r2SCAN gives a (100) slab of Sc$_{2}$GeO$_{5}$ (space group C2/c, monoclinic) (remark: about 0.8 eV more on a face of like energy) a semilocal electron affinity of 1.94 eV and a semilocal ionisation energy of 6.91 eV.

r2SCAN gives CoNi$_{3}$Ge$_{4}$ (space group Pm, monoclinic) a density of 8.29 g/cm³, an energy above competing phases of 0 meV/atom, a cohesive energy of 4.50 eV/atom and a states at Fermi level of 0.30 per eV per atom.

r2SCAN+rVV10 predicts that TlBi$_{2}$ (space group P6/mmm, hexagonal) has a net moment of 0.00 μB per atom.

r2SCANh gives Sc$_{2}$Ti$_{2}$O$_{7}$ (space group C2/m, monoclinic) a volume of 13.0 Å³ per atom.

RPA, on RPBE's structures predicts that a (001) slab of NbRu$_{2}$Zn (space group P4/mmm, tetragonal) has an adsorption energy of H in the RPA of -0.50 eV.

PBEsol gives Hf$_{5}$Al$_{3}$N (space group P6$_{3}$/mcm, hexagonal) a volume of 17.3 Å³ per atom.

r2SCAN+rVV10 gives Ag$_{2}$HgGeTe$_{3}$S (space group P1, triclinic) a net moment of 0.00 μB per atom.

r2SCAN+U predicts that CsNiAsO$_{4}$ (space group R-3, rhombohedral) has a net moment of 0.00 μB per atom.

r2SCAN+rVV10 predicts that the (132) surface of Cd5TeSe4 (space group I-4) has a surface energy of 0.45 J/m².

RPBE gives Pt$_{5}$Se$_{8}$ (space group F-43m, cubic) (remark: +1.15 eV on another face) an adsorption energy of H less that of CO by RPBE of 0.48 eV.

RPBE gives a (110) slab of AgCuZnSiTe$_{4}$ (space group I-4, tetragonal) an adsorption energy of H by RPBE of 0.46 eV.

r2SCAN predicts that BeSiAsP (space group Cc, monoclinic) has an energy of formation of -0.38 eV per atom.

r2SCAN gives a (210) slab of MoRh$_{2}$ (space group Pnma, orthorhombic) a work function of 4.71 eV.

an optimally tuned hybrid (PBE-based, with a spin-orbit correction) predicts that Y4Zr3O12 (space group P-1) has a calculated excess of the least direct gap over the band gap, by the optimally tuned hybrid of 0.14 eV.

r2SCAN predicts that Sc$_{6}$Ga$_{2}$O (space group P2$_{1}$/c, monoclinic) has an energy of formation of -1.04 eV per atom.

r2SCAN+rVV10 gives a (100) slab of SrCaGe (space group Pnma, orthorhombic) an ionization potential of 2.30 eV.